- Co2ScSnO6 [R3]: r²SCAN+U ⟨V_Bader⟩(Co) 8.4 Å3, ⟨V_Bader⟩(Sc) 8.5 Å3, ⟨V_Bader⟩(Sn) 9.9 Å3, ⟨V_Bader⟩(O) 12.0 Å3
- Sr₆RhRu₂O₁₂ [C2/m, monoclinic]: r2SCAN ⟨V_Bader⟩(Sr) 16.3 Å3, ⟨V_Bader⟩(Rh) 10.8 Å3, ⟨V_Bader⟩(Ru) 9.9 Å3, ⟨V_Bader⟩(O) 13.3 Å3
- Rb₅F₆ [C2/m, monoclinic]: r2SCAN ⟨V_Bader⟩(Rb) 26.3 Å3, ⟨V_Bader⟩(F) 19.0 Å3
- YRh6Sb4 [P-6m2]: r2SCAN ⟨V_Bader⟩(Y) 15.8 Å3, ⟨V_Bader⟩(Rh) 18.0 Å3, ⟨V_Bader⟩(Sb) 18.7 Å3
- CrNi9Zn2 [P4/mmm]: r2SCAN ⟨V_Bader⟩(Cr) 9.6 Å3, ⟨V_Bader⟩(Ni) 11.2 Å3, ⟨V_Bader⟩(Zn) 10.4 Å3
- Cs2RbOsO4 [C2]: r2SCAN ⟨V_Bader⟩(Cs) 33.2 Å3, ⟨V_Bader⟩(Rb) 26.0 Å3, ⟨V_Bader⟩(Os) 19.6 Å3, ⟨V_Bader⟩(O) 16.6 Å3
- YRhIr [Imma, orthorhombic]: r2SCAN ⟨V_Bader⟩(Y) 14.2 Å3, ⟨V_Bader⟩(Rh) 18.2 Å3, ⟨V_Bader⟩(Ir) 20.7 Å3
- TaNb₂Sn [Ama2, orthorhombic]: r2SCAN ⟨V_Bader⟩(Ta) 18.3 Å3, ⟨V_Bader⟩(Nb) 17.1 Å3, ⟨V_Bader⟩(Sn) 21.9 Å3
- K3TcO5 [P3121]: r2SCAN ⟨V_Bader⟩(K) 19.5 Å3, ⟨V_Bader⟩(Tc) 9.9 Å3, ⟨V_Bader⟩(O) 17.1 Å3
- Mg₆Rh₂Pt [P4₂/mnm, tetragonal]: r2SCAN ⟨V_Bader⟩(Mg) 6.6 Å3, ⟨V_Bader⟩(Rh) 40.9 Å3, ⟨V_Bader⟩(Pt) 30.9 Å3
- CaAgIrF6 [P-31c]: r2SCAN ⟨V_Bader⟩(Ag) 20.3 Å3, ⟨V_Bader⟩(Ca) 12.3 Å3, ⟨V_Bader⟩(Ir) 14.6 Å3, ⟨V_Bader⟩(F) 14.7 Å3
- V₃P₆O₂₀ [C222₁, orthorhombic]: r²SCAN+U ⟨V_Bader⟩(V) 8.2 Å3, ⟨V_Bader⟩(P) 2.8 Å3, ⟨V_Bader⟩(O) 16.6 Å3
- Mo₄Ir₅Zn [P4/mmm, tetragonal]: r2SCAN ⟨V_Bader⟩(Mo) 12.5 Å3, ⟨V_Bader⟩(Ir) 17.0 Å3, ⟨V_Bader⟩(Zn) 10.3 Å3
- BaLa3Mn4O12 [Pmm2]: r²SCAN+U ⟨V_Bader⟩(Ba) 19.9 Å3, ⟨V_Bader⟩(La) 17.5 Å3, ⟨V_Bader⟩(Mn) 7.2 Å3, ⟨V_Bader⟩(O) 11.6 Å3
- Fe₂Ge [P-3m1, trigonal]: r2SCAN ⟨V_Bader⟩(Fe) 11.2 Å3, ⟨V_Bader⟩(Ge) 14.6 Å3
- Fe₅Cu [Cmmm, orthorhombic]: r2SCAN ⟨V_Bader⟩(Fe) 11.7 Å3, ⟨V_Bader⟩(Cu) 12.3 Å3